Simulation summary

| Crystal | Symmetry | Case | Theory | Result |
|---|---|---|---|---|
| Ti$_3$Co$_2$Cu | P4/mmm | - | optB86b-vdW | electronic DOS in a window of about ±0.2 eV centered on the Fermi energy 1.204 states/eV per atom; largest local spin magnetic moment μ$_{spin}$ 0.000 μ_B |
| Fr2ZnF5 | P4/mmm | neutral F vacancy (5-fold site), 32-atom cell, from the pure elements | PET-MAD-S 1.6 (machine-learned potential) | energy of formation -0.48 eV |
| Ga4BNP4 | Cm | (010) surface, 7.2 Å film | DFT-PBEsol | ionisation energy 5.19 eV |
| In$_3$SbS$_6$ | P2$_1$/m | point defect Si$_{Sb}$, 1 in 4 | r2SCAN+rVV10 | ΔE$_{sub}$ 0.61 eV |